Simulation summary

- tetragonal ordered Cd0.5Zn0.5SnSb2 (I-4, tetragonal): r2SCAN shear modulus μ 23 GPa, elastic modulus 59 GPa